Computed values

At the DD-PBE0 on HSE06 geometries level, the In-Zn pair (In_Ga–Zn_Ga) in β-gallium(III) oxide (charge 0, spin 1/2, on the Ga site with 4 O at a mean 1.84 Å and the Ga site with 6 O at a mean 2.00 Å, about Cs symmetry, nucleus: Zn with 4 O at 1.88 to 2.02 Å, part of the defect, 2.02 Å from the atom with the most spin) (remark: the isotropic part lacks core polarization) shows an isotropic ⁶⁷Zn hyperfine coupling a of -19.2 MHz and an axial ⁶⁷Zn hyperfine coupling b (A∥ = a + 2b) of 3.11 MHz.

At the r²SCAN+rVV10 with HSE06 band edges level, a F substitutional on Te (F_Te) in 2H-molybdenum ditelluride (remark: this method missed its lab check) shows a highest stable charge of 1 e and a lowest stable charge of 0.00 e.

According to r²SCAN on HSE06 geometries, the S-Na pair (S_O–Na_i) in alpha-quartz silica (P3221) (charge 0, spin 1/2, about C1 symmetry, nucleus: S with 2 Si at 2.06 to 2.24 Å and 1 Na at 2.69 Å, part of the defect, 2.24 Å from the atom with the most spin) (remark: the isotropic part lacks core polarization) has an isotropic ³³S hyperfine coupling a of 13.7 MHz and an axial ³³S hyperfine coupling b (A∥ = a + 2b) of 2.60 MHz.

According to ωB97M-V/SMD//B3LYP-D4, transition state 2 for aqueous-phase rupture of the Sn–O bond by F⁻ in a Sn(OH)3-OSn(OH)3 cluster representing SnO2 (3 further explicit waters, etchant at 1 mol/L, a path on which the metal first binds the new group; at this point: Sn-O breaks) has a Sn-O Wiberg bond order (bond to the leaving group) of 0.04 and an intrinsic atomic orbital charge on the leaving O of -0.91 e.

At the harmonic transition-state theory on r²SCAN+rVV10//rev-vdW-DF2 level, the reaction Ru(C6H6)(chd)* → Ru(chd)* + C6H6* on Ru(10-15) precovered with 1.2 chd per nm² (1.69 nm² cell, chd: 1,3-cyclohexadiene) (remark: the same calculation in rev-vdW-DF2 missed its lab check on clean surfaces' barriers; an adsorbate's ring lies on the surface, and has nearly left its metal; DFT didn't follow the whole path; may be too fast, as any rise to the separated fragments isn't counted) shows a log10 of the forward rate constant in s⁻¹ (200 °C) of 10.1, a log10 of the forward rate constant in s⁻¹ (300 °C) of 10.6 and a log10 of the forward rate constant in s⁻¹ (400 °C) of 10.9.

At the HSE06 on r²SCAN geometries level, an O atom (bonded to 2 Ga and 1 Zn; 3.77 Å from the defect) at interstitial H (charge +1; as a hydroxyl; nearest metals Ga at 2.5 Å, Ga at 2.5 Å, Ga at 2.8 Å, Zn at 3.1 Å and Zn at 3.3 Å) in amorphous gallium zinc oxide with an atomic Ga:Zn ratio of 5:1 (remark: such values missed their lab check; a learned potential made the glass) shows a quadrupole coupling C_Q of ¹⁷O of 6.16 MHz.

At the RPBE on r²SCAN geometries level, a Ge substitutional on Al (Ge_Al) in Al3Ni2 (P-3m1) (most stable of the symmetry-inequivalent sites, chemical-potential limits from the pure elements or the onset of spontaneous vacancies, other compounds neglected) (remark: not checked against measurements) shows a solution energy (Ni-rich, Ge from bulk Ge) of -0.53 eV and a solution energy (Al-rich, Ge from bulk Ge) of 0.47 eV.

At the PBEsol ΔSCF on r²SCAN+rVV10 geometries level, a Cl atom (bonded to Si, and to W of the surface; one of 4 alike) of intact adsorbed Si2Cl6 on adsorbate-free W(110) (coverage = 0.88/nm2) (remark: its lab check passed, but had no case like this; at best metastable, as a reacted form is lower) shows a core-level Cl 2p3/2 binding energy (from the Fermi level, calibrated to one measured line) of 200.40 eV.

According to rev-vdW-DF2//r²SCAN+rVV10, the reaction O-SnMe3* + H2O → O-SnMe2(OH)* + CH4 (co-reactant's ligand exchange; following O-H* + SnMe4 → O-SnMe3* + CH4; the grafted Sn is bonded to one O of the surface) on hydroxylated rutile-SnO2(110) carrying 4.7 terminal OH nm⁻² and 4.7 bridging OH nm⁻² (A = 1.29 nm² per surface cell) (remark: not checked against measurements; other bonds change too; sensitive to the slab's thickness) has a reaction energy (from the separated reactants to the separated products) of -0.92 eV, a reaction energy (from the separated reactants to the adsorbed products, before desorption) of -1.10 eV and a desorption energy of the gaseous product of 0.18 eV.

According to PBEsol on rescaled r²SCAN geometries (VASP), zinc on a boron site at a coherent twin boundary (CTB) on (111) in boron arsenide (F-43m) (rotation twin, charge state -1, relative to the same bulk site on the lower-energy side of the polar boundary) (remark: not checked against measurements; uncertain by about 0.005 eV from the potential step across the fault) has a site energy (1.1 Å from the fault's middle towards the anion face, in hexagonal stacking) of -0.087 eV and a site energy (1.7 Å from the fault's middle towards the cation face, in cubic stacking) of -0.064 eV.

According to DD-r²SCAN + one-dimensional multiphonon theory with HSE06 coupling, a Pt substitutional on Zr (Pt_Zr) in m-zirconium dioxide (total magnetic moment 0 μB for q = 0 and 1 μB for q = -1) (remark: one charge is never the lowest (negative U); the host also self-traps holes; other routes probably dominate; depends on where the coupling is taken; such values missed their lab check badly, and real capture can be far faster) has a direct multiphonon capture cross-section at 300 K (hole capture at charge -1) of 1.8e-22 cm².

According to RPBE-D3//r²SCAN+rVV10, RuCp2 adsorbed on β-Si3N4(10-10) with 4.5 NH2 and 4.5 NH per nm² (undissociated, 0.76 molecules/nm²) (remark: not checked against measurements) has an adsorption energy (negative if bound) of -0.88 eV.

At the ωB97X-D3(BJ) level, the reactant complex of the gas-phase ligand exchange MoHCp(CO)3 + AlCl3 → MoHCl(CO)3 + AlCpCl2 (multiplicity = 1) shows an entropy at 298 K and 1 bar relative to the separated reactants of -166.0 J/(mol K), a Mo-Al distance (additional bond between the two reactants) of 3.20 Å, a Mo-Al Mayer bond order (additional bond between the two reactants) of 0.21, a H-Al distance (additional bond between the two reactants) of 1.74 Å, a H-Al Mayer bond order (additional bond between the two reactants) of 0.30 and a total Hirshfeld charge on the first reactant's atoms of 0.34 e.

According to HSE06 ΔSCF on r²SCAN+rVV10 geometries, a C atom (in a molecule with no bond to the surface; bonded to 3 C and Ru; one of 2 alike) of intact adsorbed Ru(EtCp)2 on hydroxylated (-111) face of monoclinic-phase HfO2 bearing 2.3 terminal and 2.3 bridging OH groups per square nanometer (coverage = 0.76/nm2) (remark: its lab check passed, but had no case like this) has a core-level C 1s binding energy (from the vacuum level of the adsorbate-free surface, calibrated to one measured line) of 289.84 eV.

At the harmonic transition-state theory on r²SCAN+rVV10//rev-vdW-DF2 level, HCOOH(a) → HCO(a) + OH(a) on oxygen-precovered molybdenum (110) at 6.2 O nm⁻² (in-plane cell area 1.12 nm²) (remark: the same calculation in rev-vdW-DF2 missed its lab check on clean surfaces' barriers; the layer rearranges into a higher form than its reference, and a lower one may exist; any barrier to entering the layer is left out) shows a log10 of the reaction probability per collision from the gas (300 °C, if the layer doesn't block it) of 0.0.

According to HSE06 on r²SCAN geometries, an O atom (neighbours Ga at 1.86 Å (which has 4 O), Ga at 1.95 Å (6 O), In at 2.09 Å (6 O); 2.39 Å from the defect) at interstitial H (charge -1; as H on metal; nearest metals Ga at 1.5 Å, In at 2.0 Å, In at 2.8 Å, Ga at 3.1 Å and In at 3.5 Å) in amorphous indium gallium oxide with an atomic In:Ga ratio of 1:1 (remark: such values missed their lab check; a learned potential made the glass; usually not the lowest form at this charge) has a quadrupole coupling C_Q of ¹⁷O of 5.67 MHz and a field-gradient asymmetry η of 0.22.

At the LAK on r²SCAN geometries level, an O atom (bonded to 1 In, 1 Ga and 1 Zn; 3.04 Å from the defect) at an O vacancy (charge +2; the missing O was bonded to 2 Ga and 2 Zn; nearest metals Ga at 2.1 Å, Zn at 2.2 Å, Zn at 2.4 Å, Ga at 2.4 Å and Zn at 3.2 Å) in amorphous mixed oxide of indium, gallium and zinc in the atomic proportions 2:1:3 (remark: such values missed their lab check; a learned potential made the glass) shows a quadrupole coupling C_Q of ¹⁷O of 5.10 MHz.

According to B2GP-PLYP-D3(BJ)//ωB97X-D3(BJ), gaseous MgCp(tBu) (name: (tert-butyl)(cyclopentadienyl)magnesium) (remark: not checked against measurements; the ion is at best metastable) has an adiabatic electron affinity of 0.00 eV and an anion vertical detachment energy of 0.47 eV.

According to r²SCAN ΔSCF, the W-Y pair (W_Hf–Y_Hf) in ordered Hf0.5Zr0.5O2 (Pc) (polar orthorhombic phase, Hf and Zr in alternate (001) planes, charge +1, atom: W with 7 O at 1.82 to 2.20 Å, part of the defect) (remark: such values missed their lab check, which had only other elements) has a core-level W 4f binding-energy shift (relative to W on Hf's site at charge +2) of -0.15 eV, an initial-state part of the W 4f shift (relative to W on Hf's site at charge +2) of -0.18 eV and a final-state (screening) part of the W 4f shift (relative to W on Hf's site at charge +2) of 0.03 eV.

At the HSE06 level, the Al-H pair (Al_Zn–H_i) in zinc telluride (F-43m) (most stable geometry for each charge state) (remark: not checked against measurements) shows a relaxation volume (charge 0) of 3.7 Å³, a slope of the formation energy with tensile biaxial strain in the (001) plane (charge 0) of -10 meV/%, a slope of the formation energy with tensile strain under uniaxial stress along [110] (charge 0, minimum over orientations) of -10 meV/% and a slope of the formation energy with tensile strain under uniaxial stress along [110] (charge 0, maximum over orientations) of -1 meV/%.

At the harmonic transition-state theory on optB88-vdW//rev-vdW-DF2 level, the CoSi2(110) surface step SiN(CH3)2(a) → N(CH3)2(a) + Si(a) (Co/Si-terminated face) (remark: the same calculation in rev-vdW-DF2 missed its lab check on barriers) shows a log10 of the forward rate constant in s⁻¹ (200 °C) of 1.5, a log10 of the forward rate constant in s⁻¹ (300 °C) of 3.3, a log10 of the forward rate constant in s⁻¹ (400 °C) of 4.5 and a log10 of the backward rate constant in s⁻¹ (300 °C, per site at unit coverages) of 4.7.

According to HSE06 on r²SCAN geometries, an O atom (bonded to 3 In; 3.65 Å from the defect) at an O vacancy holding one H (charge -1; as H on metal; the missing O was bonded to 3 In; nearest metals In at 1.7 Å, In at 2.0 Å, In at 2.3 Å, In at 2.9 Å and Zn at 3.4 Å) in amorphous In-Zn oxide (In:Zn = 5:1) (remark: such values missed their lab check; a learned potential made the glass; the structure isn't a minimum in HSE06; it may ionize in a larger cell; metals trap two of the electrons, and in HSE06 such forms are almost never as stable as charge +1) has a quadrupole coupling C_Q of ¹⁷O of 3.80 MHz.

At the r²SCAN+rVV10 level, antipolar orthorhombic (Pbca) HfO2 with La on 12.5% of the cation sites, Si on 6.25% of the cation sites and compensating vacancies on 3.12% of the O sites (stress-free, one quasi-random Hf26La4Si2O62 cell) (remark: not checked against measurements) shows a shortest edge of the pseudocubic cell of 5.054 Å, a middle edge of the pseudocubic cell of 5.127 Å and a longest edge of the pseudocubic cell of 5.281 Å.

According to r²SCAN, a Si substitutional on B (Si_B) in tantalum diboride (P6/mmm) has a Bader charge of Si of 0.99 e, a magnetic moment of Si of 0 μB, a relaxation volume of 9.0 Å³ and a shortest Si-B distance of 1.93 Å.